Task: estimate the RPBE result for a freestanding sheet of ordered Si0.5Ge0.5As0.5P0.5 (remark: doubtful: it includes the strain energy of another functional's geometry).
Answer: enthalpy of mixing from the two-dimensional end members Ge2AsP and Si2AsP of the same structure type 7.073 meV per atom